formula & system & functional & remark & result \\
\hline
Ru deposition on an Ru(0001) substrate by thermal ALD with sequential exposures to RuO$_4$ and then H$_2$ & doses: 10 Pa for 2 s then 100 Pa for 10 s, with 5 s purges & a mean-field microkinetic model on r²SCAN+rVV10//rev-vdW-DF2 (worse than guessing on published processes) & this model missed its lab check & minimum temperature of the ALD window, scanned from 50 to 400 °C 100 °C; upper edge of the ALD window within the scanned range of 50 to 400 °C 400 °C \\
thermal ALD of Rh on Rh(111) from Rh(MeCp)(chd), then H2O & doses: 10 Pa for 2 s then 100 Pa for 10 s, with 5 s purges, chd: 1,3-cyclohexadiene & a mean-field microkinetic model on rev-vdW-DF2 (worse than guessing on published processes) & this model missed its lab check; the model has no sink for the precursor's carbon, so any that stays limits growth; rests on which adsorbates are assumed to crowd each other; the precursor may go on decomposing, so the real window may end far lower; the film may be impure & minimum temperature of the ALD window, scanned from 50 to 400 °C 375 °C \\